| Compound | System | Theory | Remark | Result |
|---|---|---|---|---|
| In interstitial at the a-SiO₂/a-InGaZnO₄ interface, structural model 2 | 0.6 Å into the amorphous SiO2 from interface 1, bonded to 6 O at charge +3, bonded to 6 O at charge +1 | HSE06 | one site in one model; includes a wider rearrangement of the stack; not converged with the cell's size; this method missed its lab check | transition level above valence band of amorphous InGaZnO4 (+3/+1) 2.38 eV; transition level below conduction band of amorphous InGaZnO4 (+3/+1) 0.24 eV; transition level above valence band of amorphous SiO2 (+3/+1) 3.82 eV; transition level below conduction band of amorphous SiO2 (+3/+1) 3.65 eV |
| interstitial oxygen near the interface between amorphous Al₂O₃ and the underlying amorphous InGaZnO₄ | 0.9 Å into the amorphous Al2O3 from interface 2, bonded to 2 O at charge +2, bonded to 3 Al at charge -2 | r²SCAN | one site in one model; a metastable level in HSE06; the glass itself may hold the carrier; the same calculation in HSE06 missed its lab check | transition level above valence band of amorphous InGaZnO4 (-1/-2) 1.07 eV |